Computed values

According to HISS, one added water molecule (whole or as two hydroxyls) in amorphous In-Ga-Zn oxide (In:Ga:Zn = 3:1:1) (at a site beside a void where it rests at charge 0 as two hydroxyls, with O bonded to Zn at 2.05 Å, In at 2.10 Å, In at 2.53 Å, and O bonded to In at 2.19 Å, In at 2.22 Å, In at 2.33 Å) (remark: a learned potential made the glass; not checked against measurements, and a related check on crystals missed; one site in one model) has an energy as two hydroxyls less that as the whole molecule of -0.74 eV.
At the transition-state theory on ωB97M-V//r2SCAN+rVV10 level, the reaction In(CH3)3(g) + NH2* → NH(In(CH3)2)* + CH4(g) (exchange with a surface group; the two bonds swap partners) at a surface Ga atom on otherwise H-covered GaN(0001) (H on three top atoms in four, a neighbouring Ga bears H, 1.05 nm² cell) (remark: not checked against measurements; a higher saddle may lie on the way; the saddle covers only a later part of the step; the surface rearranged as it relaxed) shows a log10 of the rate of crossing the barrier in s⁻¹ (from the gas at 1 Torr, per free site, 700 °C) of 4.1, a log10 of the rate of crossing the barrier in s⁻¹ (from the gas at 1 Torr, per free site, 900 °C) of 3.4, a log10 of the rate of crossing the barrier in s⁻¹ (from the gas at 1 Torr, per free site, 1100 °C) of 2.9, a log10 of the rate constant of crossing the barrier in s⁻¹ (from an intermediate, 700 °C) of 3.5, a log10 of the rate constant of crossing the barrier in s⁻¹ (from an intermediate, 900 °C) of 5.2 and a log10 of the rate constant of crossing the barrier in s⁻¹ (from an intermediate, 1100 °C) of 6.3.
According to optB86b-vdW on r2SCAN geometries, vacancy-assisted Au migration in tantalum carbide (Fm-3m, no. 225) (C-site substitutional–vacancy pair, vacancy also on the C site) (remark: the same calculation in r2SCAN missed its lab check) has an activation energy of diffusion at a fixed vacancy concentration of 3.39 eV.
At the rev-vdW-DF2 level, the reaction H2* → 2 H* on Mo(110) precovered with 1.7 (CH3)3CN per nm² (1.75 nm² cell) (remark: this method missed its lab check on clean surfaces' barriers) shows an activation barrier from the adsorbed reactant of 0.07 eV, a reverse activation barrier from the separately adsorbed products of 1.21 eV and an energy of the transition state relative to the gas-phase reactant of -0.32 eV.